DFT results

Within binary-encounter-Bethe (BEB) theory on Hartree-Fock orbitals with an ωB97M-V threshold, gaseous Hf(NHMe)(OMe)3 (name: trimethoxo(methylamido)hafnium) (remark: not checked against measurements; Hartree-Fock's electronic state may differ from DFT's) is found to have a maximum total electron-impact ionization cross section of 21.9 Å² and an electron energy E_max at peak ionization cross section of 83 eV.